Calculated properties

Formula & Functional & Si-C bond distance to the departing ligand in the reactant complex [Å] & Overall Wiberg-Mayer bond order between the leaving ligand and the rest of the complex & Reciprocal of the compliance constant of the bond that breaks [N/m] & net charge on the dissociating ligand in the undissociated reactant from Bader analysis [e] & Electronic bond dissociation energy without fragment relaxation [kJ mol⁻¹] \\
\hline
gas-phase reaction SiMe3(NEtMe) → SiMe2(NEtMe) + Me & PBE0-D3(BJ) & 1.878 & 0.84 & 275 & -0.72 & 416 \\
gas-phase reaction Si(iPr)Cl3 → SiCl3 + iPr & PBE0-D3(BJ) & 1.860 & 0.84 & 285 & -0.61 & 394 \\